compound  symmetry  functional  calculated band gap [eV]
SrAg2NpCl8  P-1  r2SCAN+rVV10  1.19